| formula | case | functional | remark | energy change on desorption of the etch product [eV] |
|---|---|---|---|---|
| MgCl2(10-14) | reaction MgBr2* → Mg vacancy + MgBr2(g) at a top Mg atom (originally bonded to 5 Cl), 1.56 nm² cell | rev-vdW-DF2//r²SCAN+rVV10 | not checked against measurements | 2.89 |